First-principles data

At the r²SCAN on HSE06 geometries level, a lanthanum–copper defect pair (La(Hf)–Cu(i)) in baddeleyite-type HfO2 (charge -1, spin 1/2, about C1 symmetry, nucleus: O with 4 Hf at 2.08 to 2.32 Å and 1 Cu at 2.23 Å, 2.23 Å from the atom with the most spin) (remark: this charge is never the stable one; in a test radical the isotropic part was over 25% off the all-electron value) shows a ¹⁷O isotropic hyperfine coupling constant of -65.9 MHz and an anisotropic ¹⁷O hyperfine coupling constant b (A∥ = a + 2b) of -11.5 MHz.
At the DD-PBE0 on HSE06 geometries level, Ti on Zr's site in monoclinic ZrO2 (space group P21/c) (charge -1, spin 1/2, about C1 symmetry, nucleus: O with 3 Zr at 2.13 to 2.25 Å and 1 Ti at 2.20 Å, 2.2 Å from the atom with the most spin) shows a ¹⁷O isotropic hyperfine coupling constant of 2.19 MHz, an anisotropic ¹⁷O hyperfine coupling constant b (A∥ = a + 2b) of -1.43 MHz, a ¹⁷O nuclear quadrupole coupling e²Qq/h of -0.58 MHz and a Voronoi spin population of the atom of 0.010 electrons.